Simulation summary

InGaZnO4 in the amorphous phase, O atom (bonded to 3 In; 3.21 Å from the defect) at interstitial H (charge -1; as H on metal; nearest metals Zn at 1.6 Å, Ga at 1.8 Å, Ga at 2.7 Å, In at 3.1 Å and Ga at 3.3 Å) by DFT (r2SCAN) (remark: not checked against measurements; a learned potential made the glass; usually not the lowest form at this charge; without the cell's charged background, about 0.2 eV higher per unit of positive charge; with the core hole its sign may differ) → O 1s binding energy shift in the initial-state approximation, relative to the O mean in the pristine film -0.11 eV, initial-state O 1s core-level shift (CLS) from the same atom's binding energy in the pristine structure -0.07 eV